With transition-state theory on RPBE//r2SCAN+rVV10, we obtain for the etch step *CoCl + *Cl → CoCl2(g) (the Co is an adatom, and takes Cl from the terrace) on Co(0001) with 7.1 Cl per nm² on its terrace (0.84 nm² cell) (remark: not checked against measurements; the products lie above the transition state) a log10 of the first-order rate constant k (s⁻¹) for crossing the barrier at 25 °C of 10.7, a log10 of the first-order rate constant k (s⁻¹) for crossing the barrier at 250 °C of 11.4 and a log10 of the first-order rate constant k (s⁻¹) for crossing the barrier at 600 °C of 11.8. Calculations on the reaction RuCp2 → Ru(C5H5)* + C5H5* (dissociative adsorption) on bare Al(111) (1.10 nm² cell) with r2SCAN+rVV10 (remark: not checked against measurements) yield a binding energy before reaction (negative if bound) of -0.55 eV, a reaction energy relative to the separated reactants of -1.37 eV and an energy of reaction from isolated reactants to product, at the best site identified of -1.66 eV. Calculations on gaseous [PbF2]2 with PBE0-D3(BJ) yield a permanent electric dipole moment of 0.03 D, an energy of the highest-lying occupied molecular orbital of -8.81 eV, a computed HOMO–LUMO gap of 6.79 eV, a ZPE of 18.1 kJ mol⁻¹, a standard entropy S° at 298 K of 417 J/(mol K) and a calculated harmonic wavenumber of the strongest IR absorption band of 374 cm⁻¹. With ωB97M-V//ωB97X-D3(BJ), we obtain for the gas-phase dissociative ionization e⁻ + WF5(OtBu) → WF5⁺ + OtBu + 2 e⁻ (remark: not checked against measurements) a 0 K thermochemical threshold energy of 13.14 eV. Calculations on pyridine adsorbed on hydroxylated monoclinic ZrO2(-111), with 4.5 bridging OH per nm² (associative (non-dissociative) adsorption at 0.75 nm⁻²) with r2SCAN+rVV10 yield a net charge of the adsorbed species by Bader partitioning of 0.03 e and a vacuum level shift ΔE_vac due to adsorption of -0.73 eV. With rev-vdW-DF2//r2SCAN+rVV10, we obtain for the removal of one surface atom as H2O(g) on hydroxylated monoclinic HfO2(001), with 7.6 bridging OH per nm², after adsorbing 0.9 HCl per nm² (1.05 nm² cell) (remark: not checked against measurements; an upper bound) an energy of removal at the most favourable site found, using surface ligands where any are needed of 1.43 eV. With r²SCAN, we obtain for a Ga atom (bonded to 4 O; to 5 O without the defect; 2.33 Å from the defect) at an O vacancy (charge +2; the missing O was bonded to 2 Ga and 2 Zn; nearest metals Ga at 2.1 Å, Zn at 2.2 Å, Zn at 2.3 Å, Ga at 2.3 Å and In at 3.4 Å) in amorphous InGaZnO4 (cooled at 3 K/ps) (remark: such values missed their lab check; a learned potential made the glass) a ⁷¹Ga QCC (C_Q) of 19.4 MHz and an electric field gradient asymmetry parameter of 0.56. Calculations on the etch step (*O)2Si(CH3)2 + H2O(g) → (*O)2Si(CH3)(OH) + CH4(g) (H2O replacing CH3) on amorphous SiO₂ with 4.1 × 10¹⁴ Si-CH₃ groups/cm² (Si site with initial bond lengths Si-O 1.64, 1.65 Å and Si-C 1.84, 1.85 Å, breaking the 1.85 Å bond, 1.45 nm² cell) with rev-vdW-DF2//r2SCAN+rVV10 (remark: not checked against measurements; a better way to the gas may need less; may include the release of crowding strain; one patch of a glass that a learned potential made; one site of one small amorphous model) yield an energy required to desorb the volatile reaction product of 0.26 eV. Calculations on a surface Mg atom (bonded to 5 O; 2.2 Å below the adsorbate-free surface's top heavy atom) beside reacted SiMe3Cl (split into C3H9Si (on O) and Cl (on Mg)) on bare MgO (100) substrate (0.71 nm⁻² coverage) with r2SCAN on r2SCAN+rVV10 geometries (remark: other products may be lower) yield a ground-state QTAIM charge of Mg of 1.66 e and a Bader charge on Mg in the core-hole state, including the charge of the hole of 2.26 e. With r2SCAN ΔSCF on r2SCAN+rVV10 geometries, we obtain for a surface Rh atom (bonded to 9 Rh, and to Cl of the adsorbate; level with the adsorbate-free surface's top heavy atom; one of 3 alike) beside reacted SiCl2 (split into ClSi (on Rh) and Cl (on Rh)) on pristine Rh(111) (1.01 nm⁻² coverage) (remark: its lab check passed, but had no case like this; other products may be lower) a binding energy of the Rh 3d5/2 photoemission line (zero at the Fermi level, calibrated using one measured line) of 306.90 eV, a Rh 3d5/2 chemical shift referenced to the substrate's own Rh 3d5/2 line of -0.32 eV, a Rh 3d5/2 initial-state shift vs. the substrate line of -0.39 eV and a final-state contribution to the Rh 3d5/2 core-level shift relative to the substrate peak of 0.07 eV. With ωB97M-V//PBE0-D3(BJ), we obtain for the gas-phase reaction P(NMe2)3 + HF → PF(NMe2)2 + HNMe2 (remark: not checked against measurements; the barrier from the reactants' complex may be much higher) a one-step barrier height in enthalpy at 298 K with respect to the free reactants of 58.9 kJ mol⁻¹, a single-step Gibbs energy of the transition state relative to separated reactants at 298 K and 1 bar of 103 kJ mol⁻¹, a single-step Gibbs energy of the transition state relative to separated reactants at 500 K and 1 bar of 133 kJ mol⁻¹ and a single-step Gibbs energy of the transition state relative to separated reactants at 700 K and 1 bar of 163 kJ mol⁻¹. Calculations on Co on Si's site in diamond cubic Si (space group Fd-3m) (charge 0, spin 1/2, about C3v symmetry, nucleus: Si with 1 Co at 2.33 Å and 3 Si at 2.34 to 2.38 Å, 2.33 Å from the atom with the most spin, mean of 3 alike) with HSE06 (remark: not fully relaxed; may be spin-contaminated) yield a ∫(ρ↑ − ρ↓) dV over the atom's Voronoi cell of -0.165 electrons, a s contribution to the site's PAW-sphere spin magnetisation of -0.013 electrons, an integrated p spin density inside the atomic PAW sphere of -0.082 electrons and a d-orbital spin population in the atom's PAW sphere of 0.001 electrons. With HSE06, we obtain for polar orthorhombic (Pca21) HfO2 with Sn on 12.5% of the cation sites (stress-free, one quasi-random Hf28Sn4O64 cell) (remark: not checked against measurements) a Hill-averaged bulk modulus of 154 GPa and a Hill shear modulus, G_H of 103 GPa. Calculations on wurtzite ZnO with Na on 16.7% of the cation sites and Al on 16.7% of the cation sites (stress-free, one quasi-random Zn32Na8Al8O48 cell) with r2SCAN+rVV10 yield an O effective coordination number of 3.4 and an average first-shell bond length of O of 1.919 Å. Calculations on an N atom (bonded to O and Co, and to Ni and Al of the surface) of intact adsorbed Co(CO)3(NO) on bare NiAl(110) (coverage 1.08 per nm²) with RPBE ΔSCF on r2SCAN+rVV10 geometries (remark: its lab check passed, but had no case like this) yield a binding energy of the N 1s photoemission line (zero at the Fermi level, calibrated using one measured line) of 398.26 eV. With r²SCAN, we obtain for a pair of substitutional Al and F atoms on the Cu sublattice of Cu (copper) (space group Fm-3m) (108-site supercell, 4.05 Å apart, on lattice sites 3.57 Å apart, sharing no host neighbours) a minimum F-Cu distance of 2.22 Å and a displacement of F from the ideal lattice site of 0.49 Å. Calculations on randomly distributed substitutional Cu on Al sites in CuAl₂ (copper dialuminide) (space group I4/mcm) (defect-to-lattice-site ratio 2.9:100, corresponding to 4% of the aluminum positions) with r2SCAN on PBEsol geometries yield an approximate percentage of the projected density of states at E_F on Cu atoms of 58 % and an approximate percentage of the projected density of states at E_F on Al atoms of 42 %. Calculations on cleavage of hydrogen from surface-bound CH₃N(CH₂)CH₃, with CH₃N(CH₂)CH₂ and H both staying adsorbed, on RuAl(100) terminated by aluminum with harmonic transition-state theory on optB88-vdW//rev-vdW-DF2 (remark: the same calculation in rev-vdW-DF2 missed its lab check on barriers) yield a log10 of the forward rate coefficient in s⁻¹ at 200 °C of -1.3, a log10 of the forward rate coefficient in s⁻¹ at 300 °C of 1.1, a log10 of the forward rate coefficient in s⁻¹ at 400 °C of 2.8 and a log10 of the reverse rate constant in s⁻¹ at 300 °C, per site at unit coverages of 0.7. With r2SCAN+rVV10, we obtain for a surface O atom (bonded to 4 La; 3.4 Å below the adsorbate-free surface's top heavy atom) beside the adsorbed product of the step O-H* + MoO2Cl2 → O-MoO2Cl* + HCl on hydroxylated (0001) surface of hexagonal La₂O₃ with 10.0 OH groups per nm² (0.83 nm⁻² coverage) (remark: one of several forms of this termination; the surface is metastable, as it has a lower form; the product may have lower forms) a minimum O–La bond length of 2.43 Å and a maximum bond distance r_max(O–La) of 2.93 Å. With rev-vdW-DF2, we obtain for single-atom I adsorbate on the mixed Ni+Si termination of NiSi(111) (remark: this method missed its lab check) an E_ad (negative = bound) of -2.80 eV and a formation energy relative to HI(g) and H₂(g) of -1.67 eV. Calculations on CH2C(CH2)CH2O adsorbed on Ru(10-11) with optB88-vdW//rev-vdW-DF2 (remark: the same calculation in rev-vdW-DF2 missed its lab check) yield a formation energy E_f with respect to gaseous CH₄, H₂O and H₂ of 2.46 eV. With rev-vdW-DF2, we obtain for the reaction SiClF* → SiF* + Cl* on Si-terminated tetragonal WSi2(112) (remark: not checked against measurements; the surface itself rearranges) a ΔE of reaction with adsorbates at infinite separation of -0.16 eV. With one-shot HSE06 on r2SCAN+rVV10 orbitals and geometries, we obtain for an unsupported 6-cation-layer slab model of the (11-20) surface of α-Al₂O₃ (corundum, R-3c) (indexed with a = 4.8 Å, b = 4.8 Å, c = 13.0 Å, coverage of 4 HF per 36 Å² on each surface) (remark: not checked against measurements; some molecules are loosely bound and turn easily; sensitive to the arrangement of H) an ionisation potential shift relative to the clean slab (measured from the bulk valence band maximum, averaged over the two faces) of -0.78 eV. With r²SCAN, we obtain for the F_{O}-Hᵢ associate in sinoite (disilicon dinitride oxide) (lowest-energy structure taken separately for each charge) (remark: not checked against measurements) an algebraically smallest eigenvalue of P_ij, the elastic dipole tensor, in the -2 charge state with E_F at the valence-band edge (positive if the crystal expands) of -5.5 eV, a middle eigenvalue of the elastic dipole tensor, charge state -2, E_F at the valence band maximum (positive for lattice expansion) of 6.6 eV and a maximum eigenvalue of the elastic dipole tensor P_ij for q = -2 and E_F = E_VBM (positive = expansive) of 11.2 eV.